Calculated properties

r2SCAN meta-GGA predicts that a free-standing 1.07 nm thick (111) film of NiAl (space group Pm-3m) (13 atomic layers, both faces Al-terminated, with 7.1 O atoms/nm² adsorbed in an ordered layer on the top face, 300 K, current along [10-1], by projection on atomic spheres) has a fraction of the ballistic conductance carried by the adsorbed O atoms of 1.4 %, a G_layer/G_total (ballistic, layer 1 from the top, Al) of 1.4 %, a G_layer/G_total (ballistic, layer 2 from the top, Ni) of 10.3 %, a G_layer/G_total (ballistic, layer 3 from the top, Al) of 1.3 %, a G_layer/G_total (ballistic, layer 4 from the top, Ni) of 14.2 % and a G_layer/G_total (ballistic, layer 5 from the top, Al) of 1.3 %.